Calculated properties

(101) face of α-cristobalite SiO2 carrying 4.9 NH2 per nm², etch step (*O)2SiF2 + HF(g) → (*O)SiF3 + *OH (HF breaking the Si-O back bond, with a neighbouring group of the surface as the proton's relay; once the site has reacted with 1 HF), computational cell spanning 1.63 nm² in the surface plane by transition-state theory on RPBE//r²SCAN+rVV10 (remark: r2SCAN+rVV10 missed its lab check on barriers; the surface is metastable, as it has a lower form) → log base 10 of the number of barrier crossings per second per open site from the gas at 25 °C and 1 Torr -7.2, log base 10 of the number of barrier crossings per second per open site from the gas at 250 °C and 1 Torr -3.4, log base 10 of the number of barrier crossings per second per open site from the gas at 600 °C and 1 Torr -1.3, log base 10 of the per-second reaction rate constant of the adsorbed species at 25 °C -3.0, log base 10 of the per-second reaction rate constant of the adsorbed species at 250 °C 3.2, log base 10 of the per-second reaction rate constant of the adsorbed species at 600 °C 6.6